Computed values

Task: estimate the DFT-r2SCAN result for Pd5 Zn3 (Cmmm) ((010) in-plane biaxial strain of +3%, no out-of-plane cell relaxation).
Answer: mean nearest-neighbour distance 2.670 angstrom, minimum distance from Pd to its nearest neighbors 2.607 angstrom and longest Pd–X distance (X = first-shell neighbor) 3.096 angstrom

Q: What does DFT-r2SCAN give for Cd1 F6 Li1 Rb2 (Fm-3m) ((001) in-plane biaxial strain of +1%, no out-of-plane cell relaxation)?
A: The mean nearest-neighbour distance is 2.257 angstrom, the minimum distance from Rb to its nearest neighbors is 2.983 angstrom and the longest Rb–X distance (X = first-shell neighbor) is 2.998 angstrom.

Task: estimate the DFT-PBEsol result for Co1 Fe1 Mn1 Ni1 (R3m) ((0001) in-plane biaxial strain of +4.5%, no out-of-plane cell relaxation).
Answer: mean nearest-neighbour distance 2.466 angstrom, minimum distance from Fe to its nearest neighbors 2.519 angstrom and longest Fe–X distance (X = first-shell neighbor) 2.547 angstrom

Task: estimate the DFT-r2SCAN result for Au1 Ni1 Si2 Zr1 (I-4m2) (at the lattice parameters of ZrNiCuSi2).
Answer: mean nearest-neighbour distance 2.376 angstrom and average nearest-neighbor distance at the 4-coordinate Au site 2.328 angstrom

Q: What does DFT-r2SCAN give for Al1 As1 Ga2 N2 (P3m1) (at the lattice parameters of Ga2AlN2P)?
A: The mean nearest-neighbour distance is 2.006 angstrom and the average nearest-neighbor distance at the 4-coordinate As site is 2.302 angstrom.

Task: estimate the DFT-r2SCAN result for Hf1 Mo1 V4 (Cmmm) (at the lattice parameters of TiV4Mo).
Answer: mean nearest-neighbour distance 2.519 angstrom and average nearest-neighbor distance at the 14-coordinate Hf site 2.872 angstrom

Q: What does DFT-HSE06 give for ordered PbHg3Se2Te1.5S0.5 (Fmm2) (at the lattice parameters of Pb2Cd6Se4Te3S)?
A: The mean nearest-neighbour distance is 2.720 angstrom and the average nearest-neighbor distance at the 4-coordinate Hg site is 2.738 angstrom.

Task: estimate the DFT-HSE06 result for ordered Sr0.5Ca0.5SnO3 (P4/mmm) (at the lattice parameters of BaCaSn2O6).
Answer: mean nearest-neighbour distance 2.201 angstrom and average nearest-neighbor distance at the 12-coordinate Sr site 2.887 angstrom

Task: estimate the DFT-HSE06 result for Al1 Nb1 O6 Pb2 (Fm-3m) (+2.4% strain along the [110] axis, no transverse cell relaxation).
Answer: mean nearest-neighbour distance 2.116 angstrom, minimum distance from Al to its nearest neighbors 1.929 angstrom and longest Al–X distance (X = first-shell neighbor) 1.963 angstrom

Q: What does DFT-HSE06 give for Au1 F6 Rb1 (R-3m) (remark: doubtful: two programs disagree under PBEsol)?
A: The mean nearest-neighbour distance is 2.045 angstrom, the lattice parameter a is 7.896 angstrom and the average nearest-neighbor distance at the 6-coordinate Au site is 1.903 angstrom.

Task: estimate the DFT-r2SCAN result for 4H-silver (P6_3/mmc) (strained +1.5% in shear between [1-100] and [11-20]).
Answer: mean nearest-neighbour distance 2.872 angstrom, minimum distance from Ag to its nearest neighbors 2.872 angstrom and longest Ag–X distance (X = first-shell neighbor) 2.920 angstrom

Task: estimate the DFT-PBEsol result for MnCd2Bi3S6 (C2/m) (on the lattice of MnCo2Bi3S6).
Answer: mean nearest-neighbour distance 2.361 angstrom and average nearest-neighbor distance at the 6-coordinate Cd site 2.486 angstrom